Computed values

[LDA] dipotassium trisulfide (100) [Cmc2_1, No. 36], slab thickness = 14.3 Å: electron affinity χ = 3.5 eV
[PBEsol] K4Ag2SbBi [Amm2, No. 38]: static k value = 13